According to DFT (r2SCAN), orthorhombic Ag3PS4 in Pmn2_1 has a single-crystal elastic constant C11 of 65.4 GPa, a single-crystal elastic constant C12 of 46.4 GPa, a single-crystal elastic constant C13 of 25.9 GPa, a single-crystal elastic constant C22 of 80.3 GPa, a single-crystal elastic constant C23 of 48.3 GPa and a single-crystal elastic constant C33 of 47.9 GPa.